Q: What does r2SCAN meta-GGA give for pseudobrookite-type TiAl₂O₅?
A: The computed least direct gap is 3.72 eV.

Q: What does r2SCAN meta-GGA give for orthorhombic BaSi₂O₂N₂ [No. 60]?
A: The computed least direct gap is 3.52 eV.

Task: estimate the r2SCAN meta-GGA result for triclinic CuB₂S₄O₁₆ [No. 2].
Answer: computed least direct gap 1.71 eV

Task: estimate the r2SCAN+U result for Sr3NiInO6 [C2/c].
Answer: computed least direct gap 0.98 eV

Q: What does r2SCAN meta-GGA give for monoclinic Sr₂CuP₂O₈ [No. 12]?
A: The computed least direct gap is 1.95 eV.

Task: estimate the r2SCAN+rVV10 result for CrGeSe3 [P21/m].
Answer: computed least direct gap 0.69 eV

Task: estimate the r2SCAN+U result for monoclinic V₂In₂O₇ [No. 8].
Answer: computed least direct gap 0.75 eV

Task: estimate the r2SCAN+rVV10 result for monoclinic C₁₀H₈Cl₂Cu₂N₂ [No. 14].
Answer: computed least direct gap 1.09 eV

Task: estimate the r2SCAN+rVV10 result for monoclinic C₂H₃BF₄LiN [No. 14].
Answer: computed least direct gap 7.69 eV

Q: What does r2SCAN+rVV10 give for monoclinic Sb₂AsS₂ [No. 12]?
A: The computed least direct gap is 0.56 eV and the computed band gap with spin-orbit coupling is 0.32 eV.

Task: estimate the r2SCAN+rVV10 result for MoS2 [P63/mmc].
Answer: computed least direct gap 1.81 eV

Task: estimate the r2SCAN+rVV10 result for triclinic PuPS₄ [No. 2].
Answer: computed least direct gap 0.71 eV and computed band gap with spin-orbit coupling 0.60 eV